Simulation summary

enargite-type Cu3PSe4 (010)/hexagonal SrAgP (0001); r2SCAN+rVV10; work of separation W_sep: 0.91 J/m²; shortest interatomic distance across the interface: 3.08 Å; dipole potential step across the interface: 2.90 eV
Pnma LaRhO3(001) on F-43m GaAs(110); r2SCAN+rVV10; work of separation W_sep: 1.81 J/m²; shortest interatomic distance across the interface: 1.89 Å; dipole potential step across the interface: -0.53 eV